| formula | space group | system | method | result |
|---|---|---|---|---|
| orthorhombic Zn2Cd3SSe4 | #44 | +0.75% biaxial strain in the (001) plane | HSE06 | distance from Zn to its farthest first-shell neighbor 2.509 Å; strain perpendicular to the (001) plane -0.986 % |
| monoclinic CdMgZnSSe2 | #9 | -0.75% uniaxial strain along [010] | r2SCAN | distance from Zn to its farthest first-shell neighbor 2.472 Å; average transverse strain 0.249 % |
| CaNi3ZnAl | P2/m | -1.5% uniaxial strain along [100] | r2SCAN | distance from Zn to its farthest first-shell neighbor 2.597 Å; average transverse strain 0.439 % |
| orthorhombic ZnSiN2 | #33 | +1% biaxial strain in the (001) plane | r2SCAN | distance from Zn to its farthest first-shell neighbor 2.076 Å; strain perpendicular to the (001) plane -0.459 % |
| orthorhombic Sr2Au2ZnSi5 | #38 | - | r2SCAN | distance from Zn to its farthest first-shell neighbor 2.612 Å |
| orthorhombic LaZnAl | #44 | +1% biaxial strain in the (001) plane | r2SCAN | distance from Zn to its farthest first-shell neighbor 2.957 Å; strain perpendicular to the (001) plane -0.889 % |
| SrZn2F6 | C2/m | +1.2% biaxial strain in the (001) plane | r2SCAN | distance from Zn to its farthest first-shell neighbor 2.119 Å; strain perpendicular to the (001) plane -1.248 % |
| Y6Zn3AlGa2 | Immm | +3.6% uniaxial strain along [001] | r2SCAN | distance from Zn to its farthest first-shell neighbor 3.703 Å; average transverse strain -0.707 % |
| ZnTaVO6 | P1 | +2% biaxial strain in the (001) plane | PBEsol | distance from Zn to its farthest first-shell neighbor 1.986 Å; strain perpendicular to the (001) plane -0.602 % |
| orthorhombic MgCdZn4Se2Te4 | #21 | - | r2SCAN | distance from Zn to its farthest first-shell neighbor 2.635 Å |
| orthorhombic BeZn4Se3Te2 | #44 | -0.5% uniaxial strain along [010] | r2SCAN | distance from Zn to its farthest first-shell neighbor 2.605 Å; average transverse strain 0.136 % |
| monoclinic Cu2ZnSnSe3Te | #8 | -1.2% biaxial strain in the (001) plane | r2SCAN | distance from Zn to its farthest first-shell neighbor 2.626 Å; strain perpendicular to the (001) plane 1.432 % |